Simulation summary

clean NiSi(010) surface (indexed in Pnma with b as the shortest axis), surface Si atom (bonded to 4 Ni and Si, and to O of the adsorbate; 0.1 Å above the adsorbate-free surface's top heavy atom; one of 2 alike) beside intact adsorbed O3, adsorbed at a surface density of 0.89 × 10¹⁴ per cm²; r²SCAN ΔSCF on r²SCAN+rVV10 geometries (remark: its lab check passed, but had no case like this; the thin slab distorts; the surface is metastable, as it has a lower form; at best metastable, as a reacted form is lower); silicon 2p3/2 electron binding energy below the Fermi level after calibration against a single experimental peak: 99.69 eV; Si 2p3/2 chemical shift referenced to the substrate's own Si 2p3/2 line: 0.12 eV; initial-state contribution to the Si 2p3/2 core-level shift relative to the substrate peak: -0.06 eV; final-state component of the Si 2p3/2 CLS (referenced to the substrate line): 0.18 eV
bromellite (BeO), Mo_{Be} defect, each chemical potential set to the energy per atom of the pure element; hybrid DFT (HSE06) (remark: a hybrid suits this metal reservoir poorly; not checked against measurements); E_f(q = 0, EF = E_VBM): 9.29 eV; E_f(q = -1, EF = E_VBM): 16.11 eV; E_f(q = -2, EF = E_VBM): 24.35 eV; E_f(q = -3, EF = E_VBM): 32.82 eV
amorphous InGaZnO4, O atom (bonded to 2 Ga and 1 Zn; 2.94 Å from the defect) at an O vacancy (charge 0; the missing O was bonded to 1 Ga and 2 Zn; nearest metals Zn at 1.6 Å, Ga at 1.7 Å, Zn at 1.8 Å, Zn at 2.7 Å and Zn at 3.3 Å); HSE06 on r²SCAN geometries (remark: such values missed their lab check; a learned potential made the glass); ¹⁷O C_Q: 4.74 MHz
In-Ga-Zn oxide (amorphous, 2:2:1 metal atomic ratio), Ga atom (bonded to 4 O; 3.71 Å from the defect) at interstitial H (charge -1; as H on metal; nearest metals In at 1.9 Å, In at 2.0 Å, Ga at 2.8 Å, Ga at 3.0 Å and In at 3.3 Å); DFT (r2SCAN) (remark: such values missed their lab check; a learned potential made the glass; usually not the lowest form at this charge); ⁷¹Ga C_Q: 20.1 MHz; ηQ: 0.32
hydroxylated m-HfO2(-111) slab with 2.3 singly coordinated and 2.3 bridge-bonded OH groups per nm² of surface, S atom (bonded to 2 C, and to Hf of the surface) of intact adsorbed thiophene, adsorbed at a surface density of 0.76 × 10¹⁴ per cm²; r²SCAN ΔSCF on r²SCAN+rVV10 geometries (remark: its lab check passed, but had no case like this); EB(S 2p3/2) (adsorbate-free surface E_vac = 0, calibrated to one experimental line): 169.40 eV
Si–Si bond cleavage by water in the presence of aqueous ethylenediamine in the Si model cluster SiH(SiH3)2-SiH3, associative pathway, 3 additional explicit waters, etchant concentration 1 mol/L; r²SCAN-D4/SMD//B3LYP-D4 (remark: this method missed its lab check; the change with temperature is unreliable); log10(k_Eyring/s⁻¹) per bond at 80 °C with 1 mol/L etchant: 1.0
4H-SiC [P63mc], S on C's site, 4H polytype, hexagonal (h) C site, charge +2, no free-carrier scattering, 1e20 defects/cm³; HSE06 (partly with r²SCAN force constants) + T-matrix and Boltzmann transport (remark: the same calculation in r2SCAN missed its lab check on dopants that give free carriers); average mass-only phonon-defect scattering rate at 2 THz: 0.037 ns⁻¹; average mass-only phonon-defect scattering rate at 3 THz: 0.20 ns⁻¹; average mass-only phonon-defect scattering rate at 4 THz: 0.72 ns⁻¹; average mass-only phonon-defect scattering rate at 6 THz: 5.3 ns⁻¹; average mass-only phonon-defect scattering rate at 8 THz: 32 ns⁻¹; average mass-only phonon-defect scattering rate at 12 THz: 18 ns⁻¹
clean (100)-oriented TiN surface, MoOCl4 adsorbed on a full inhibitor layer of ethanol (bound by EtOH → C2H5O* + ½ H2; 6.7 per nm²), slab cell with a surface area of 1.78 nm²; transition-state theory on rev-vdW-DF2//r²SCAN+rVV10 (remark: not checked against measurements; each molecule is taken to wait as the bound ion; the adsorbed precursor is ionized, so this holds only at about one per cell; with estimated vibrations); Ea(molecular desorption, 400 °C) in the Arrhenius rate law: 1.26 eV; log10 of the first-order rate constant for molecular desorption in s⁻¹ at 250 °C: 4.4; log10 of the first-order rate constant for molecular desorption in s⁻¹ at 400 °C: 7.1; log10 of the first-order rate constant for molecular desorption in s⁻¹ at 550 °C: 8.8
In-Ga-Zn oxide (amorphous, 1:1:2 metal atomic ratio), Zn atom (bonded to 4 O; to 5 O without the defect; 1.60 Å from the defect) at an O vacancy (charge 0; the missing O was bonded to 1 Ga and 2 Zn; nearest metals Ga at 1.5 Å, Zn at 1.6 Å, Zn at 1.7 Å, Zn at 3.2 Å and Ga at 3.3 Å); HSE06 on r²SCAN geometries (remark: such values missed their lab check; a learned potential made the glass); C_Q(⁶⁷Zn): 22.4 MHz
reaction of H2O with SiF(OH)2(OSiH3) in water to give HF and Si(OH)3(OSiH3), pure water as a continuum only, non-dissociated solutes at 1 mol/L; ωB97M-V/C-PCM//B3LYP-D4 (remark: checked against only a few measurements); ΔrG(25 °C): 30.7 kJ mol⁻¹
2H-WSe2 (P63/mmc) with As on 6.25% of the Se sites (2.0×10²¹ cm⁻³), bulk layered crystal, periodic array of neutral dopants, at the undoped r2SCAN+rVV10 lattice, no spin-orbit coupling; r²SCAN on r²SCAN+rVV10 geometries (remark: not checked against measurements); v_doped/v_undoped (band velocity at the Fermi surface, supercell folding corrected): 0.98; retained spectral weight (unfolded band, Fermi surface): 82 %; As character of the band at the Fermi surface: 7.4 %; projected weight of the undoped band on the atom to be replaced, at the Fermi surface: 1.5 %
the gas-phase dissociative electron attachment e⁻ + Se(SiMe3)F → Se(SiMe3)⁻ + F; B2GP-PLYP-D3(BJ)//ωB97X-D3(BJ) (remark: not checked against measurements); thermodynamic threshold energy at 0 K: 0.85 eV
oxygen-deficient Y-doped rutile TiO2 (2 Ti-site Y and 1 O vacancy in 8 f.u.), -2% biaxially strained (001) film, most stable arrangement identified, orthorhombic Imm2; DD-PBE0 on r²SCAN+rVV10 geometries (remark: not checked against measurements); computed E_gap: 4.29 eV
H3O⁺-promoted hydrolysis of the Si–N bond of the Si3N4 model cluster Si(OH)3-NH2 in water, 1 further explicit water, etchant at 1 mol/L, associative path; r²SCAN-D4/SMD//B3LYP-D4 (remark: this method missed its lab check; with so few waters the separated reactants lie too high, so the etchant seems too reactive); ΔG(separated reactants → reactant complex) at 25 °C: -30.2 kJ mol⁻¹; ΔG_TS1 relative to the sum of the isolated reactants (Si–O bond making, T = 25 °C): -20.1 kJ mol⁻¹; G(adduct intermediate) − G(separated reactants) at 25 °C: -29.1 kJ mol⁻¹; G_rel of transition state 2 (H transfer and Si–N bond rupture, 25 °C, zero at the isolated reactants): 5.8 kJ mol⁻¹; free energy of the product complex with respect to the isolated reactants at 25 °C: -91.5 kJ mol⁻¹
clean (110) surface of tungsten, (cyclopentadienyl)tris(dimethylamido)hafnium adsorbed on a full inhibitor layer of benzotriazole (bound by benzotriazole → C6H5N3*; 2.0 per nm²), slab cell with a surface area of 1.48 nm²; rev-vdW-DF2//r²SCAN+rVV10 (remark: not checked against measurements; the adsorbed precursor has a lower state, perhaps behind a barrier); adsorption energy for molecular (undissociated) adsorption, negative if favorable: -1.04 eV
R-stacked bilayer MoSe2 sliding from the AbA BcB to the AbA CaC configuration, registry given bottom first, anions in caps; DFT (LDA) (remark: not checked against measurements); energy per unit length of a shear soliton (FK model): 1.048 eV/nm; Frenkel-Kontorova tensile soliton energy: 1.667 eV/nm; FK-model width of a tensile domain boundary: 5.51 nm
w-InN, F_{N} defect, direction-averaged, q = +2, n_def = 1e20 cm⁻³, carrier-phonon scattering not included; HSE06 (partly with r²SCAN force constants) + T-matrix and Boltzmann transport (remark: the same calculation in r2SCAN missed its lab check on dopants that give free carriers; the defect's scattering is probably a little low); κph at room temperature for a 20 nm phonon-boundary scattering length: 9.35 W/m-K; κph at room temperature for a 100 nm phonon-boundary scattering length: 18.6 W/m-K; κph at room temperature for a 1000 nm phonon-boundary scattering length: 33.3 W/m-K
F transfer from adsorbed SiHF3 to the Si/Ti-terminated C54-TiSi2(131) surface (unit cell with a < b < c) to give SiHF2* and F*; optB88-vdW//rev-vdW-DF2 (remark: not checked against measurements); energy of reaction with all species adsorbed separately: -0.72 eV
an isolated pair of neutral Mn and Sb atoms, lowest electronic state found, relative to the separate atoms; scalar-relativistic Hartree-Fock (remark: not checked against measurements); E_int at R = 1.3 Å: 52.10 eV; E_int at R = 1.4 Å: 35.37 eV; E_int at R = 1.5 Å: 24.48 eV; E_int at R = 1.6 Å: 17.24 eV; E_int at R = 1.8 Å: 8.562 eV; E_int at R = 2 Å: 4.026 eV
HF-induced splitting of In(OH)2(H2O)-OIn(OH)2(H2O) (In2O3 model cluster) at its In–O bond under aqueous conditions, 1 M etchant, 3 more waters treated explicitly, bond from the metal to the incoming group forms first; ωB97M-V/SMD//B3LYP-D4 (remark: this method missed its lab check; includes the metal's uptake of water; the metal may hold too few waters; forms with a further bridge, which can be much lower, were left out); ΔG(separated reactants → reactant complex) at 25 °C: -63.5 kJ mol⁻¹; ΔG_TS1 relative to the sum of the isolated reactants (In–F bond making, T = 25 °C): -27.6 kJ mol⁻¹; Gibbs energy with respect to the infinitely separated reactants of the intermediate with the bond intact and a new group other than water coordinated to the metal at 25 °C: -87.0 kJ mol⁻¹; Gibbs free energy change ΔG on going from the separated reactants to the second TS (In–O scission) at 25 °C: -28.9 kJ mol⁻¹; free energy of the product complex with respect to the isolated reactants at 25 °C: -39.8 kJ mol⁻¹
amorphous GaZnO_x (Ga/Zn = 1/2), Zn atom (bonded to 4 O at 1.93 to 2.04 Å), defect-free quenched configuration #2; r²SCAN with semicore states (remark: such values missed their lab check; a learned potential made the glass); C_Q(⁶⁷Zn): -11.3 MHz
gaseous Ti(NMe2)(OH)⁻, doublet, anion of: (dimethylamido)(hydroxo)titanium; B2GP-PLYP-D3(BJ)//ωB97X-D3(BJ) (remark: spin-contaminated); electronic energy of the quartet relative to the doublet: 0.37 eV
two-atom system of uncharged Al and Mn in free space, lowest-energy state found, separate α and β spatial orbitals; scalar-relativistic Hartree-Fock (remark: unlike r2SCAN's); net unpaired electron count at an internuclear distance of 0.3 Å: 2; net unpaired electron count at an internuclear distance of 0.7 Å: 2; net unpaired electron count at an internuclear distance of 0.8 Å: 2; net unpaired electron count at an internuclear distance of 0.9 Å: 4; net unpaired electron count at an internuclear distance of 1 Å: 4; net unpaired electron count at an internuclear distance of 1.1 Å: 4
pristine (110) facet of Ta, ordered monolayer of the phosphonic acid C12H27O3P (R-PO(OH)2 → RPO3H* + ½ H2, R = dodecyl), molecules packed at 5.21 per nm², 2 to a cell; r²SCAN+rVV10 on rev-vdW-DF2 geometries (remark: this kind of calculation missed its lab check; such changes were mostly too negative); work function change upon coating: -2.94 eV
the gas-phase reaction NiF2 → NiF + F; r²SCAN-D4//PBE0-D3(BJ) (remark: the program warned about an electronic state); heat of reaction, ΔH, at 298 K: 515.5 kJ mol⁻¹
monoclinic (P21/c) HfO2 with Si on 6.25% of the cation sites, clamped to the polar phase's (001) plane at -3% biaxial strain, in its own lowest orientation, one quasi-random Hf30Si2O64 cell; r²SCAN+rVV10 (remark: not checked against measurements); average clamped static dielectric constant: 17.3; clamped out-of-plane static dielectric constant with the long axis normal to the film and the 2-fold axis in-plane: 14.9; average high-frequency dielectric constant ε∞: 4.56; minimum principal value of the static relative permittivity tensor at fixed strain: 14.6; intermediate principal low-frequency dielectric constant at constant strain, ionic plus electronic: 18.2; highest principal component of the static clamped-strain permittivity: 19.1
polar orthorhombic (Pca21) HfO2 with Mg on 6.25% of the cation sites and compensating vacancies on 3.12% of the O sites, (111) film, 0% epitaxial strain, one Hf30Mg2O62 SQS supercell; DFT-PBEsol (remark: not checked against measurements); average clamped static dielectric constant: 21.9; low-frequency dielectric constant along the growth direction at constant strain: 22.4; average high-frequency dielectric constant ε∞: 4.98; static relative permittivity εr along the long axis a at constant strain: 19.4; clamped static relative permittivity along b: 23.2; static dielectric constant along the polar c axis at fixed strain: 23.1
gaseous W(CO)(PH3)⁻, doublet, anion of: carbonyl(phosphine)tungsten; B2GP-PLYP-D3(BJ)//ωB97X-D3(BJ); electronic energy of the quartet relative to the doublet: 0.30 eV
the aqueous cleavage of the Si-H bond of Si(OSiH3)3-H (a cluster model of silicon's native oxide) by HF with H3O⁺, 3 further explicit waters, etchant at 1 mol/L, its parts already together, associative path; ωB97M-V/SMD//B3LYP-D4 (remark: this method missed its lab check); effective activation Gibbs energy at 25 °C (maximum rise above the lowest preceding minimum, reactants included): 97.3 kJ mol⁻¹; log10 of the pseudo-first-order Eyring rate constant per bond in s⁻¹ at 25 °C and 1 mol/L preassociated etchant: -4.3
alpha-Al2O3 [R-3c], In on Al's site, charge +1, spin 1/2, about C1 symmetry, nucleus: O with 3 Al at 1.88 to 1.97 Å and 1 In at 2.16 Å, 2.71 Å from the atom with the most spin; r²SCAN on HSE06 geometries (remark: in a test radical the isotropic part was over 25% off the all-electron value); isotropic ¹⁷O HFCC: -1.89 MHz; ¹⁷O anisotropic hfi parameter (A∥ − a)/2: -4.34 MHz
Σ55 (756)[11-2] symmetric tilt grain boundary in fcc Rh; RPBE (remark: not checked against measurements); W_sep (work of separation): 2.87 J m⁻²
InP [F-43m, no. 216], interstitial-type Frank partial dislocation, b = 1/3⟨111⟩, ξ = ⟨110⟩, SF plane (111), best core geometry from the search, dipole configuration under periodic boundary conditions, core spacing 21 Å; DFT (r2SCAN) (remark: the same calculation in HSE06 missed its lab check; the cell has little or no gap, so it may not be converged); highest occupied electronic state of the two cores, referenced to the bulk valence band edge (bulk Eg = 1.03 eV): 0.79 eV; E_LUMO − E_VBM(bulk), lowest over both cores (bulk Eg = 1.03 eV): 0.85 eV